Task: estimate the r²SCAN result for S5 Sr2 Ti1 Zn1 (space group Cmc2₁).
Answer: electrons per atom (filled shells, Zn 3d) 10, band centre from the valence band top (filled shells, Zn 3d) -6.14 eV, electrons per atom (filled shells, Ti 3d) 2.5, electrons per atom (filled shells, S 3p) 5.1 and band centre from the valence band top (filled shells, S 3p) -2.20 eV

Task: estimate the r²SCAN result for Au6 In1 Y1 (space group C2/m).
Answer: states at the Fermi level 0.32 per eV per atom

Q: What does r2SCAN+rVV10 shifted to the HSE06 gap give for Br6 Cs2 Cu2 Mg1 (space group C2/m)?
A: The refractive index at 589 nm (perpendicular to the ab plane) is 1.88, the refractive index at 589 nm (along b) is 1.94 and the refractive index at 589 nm (along a) is 1.95.

Q: What does r2SCAN+rVV10 give for Ba2TeS (space group P63/mmc)?
A: The energy of formation is -2.22 eV/atom.

Task: estimate the r²SCAN result for Ba1 Ga9 Ir2 (space group P6/mmm) (remark: metallic, and in good metals electrons carry most of the heat).
Answer: bulk over shear modulus 1.79, longitudinal sound speed 4.33 km/s, transverse sound speed 2.45 km/s, mean sound speed 2.72 km/s, Debye temperature 303 K and minimum lattice thermal conductivity 0.72 W/(m K)

Q: What does r²SCAN give for Ag1 Ca1 P1 (space group P6̄2m)?
A: The interband ε2 (3 eV) is 18 and the interband ε2 (5 eV) is 7.8.

Q: What does r²SCAN give for K2CdPb (space group Cmcm)?
A: The mean Bader basin volume (K) is 26.8 Å³, the mean Bader basin volume (Cd) is 41.5 Å³ and the mean Bader basin volume (Pb) is 60.0 Å³.

Q: What does r²SCAN give for Gd1 Ge2 O7 Sc1 (space group C2)?
A: The bulk modulus is 131 GPa.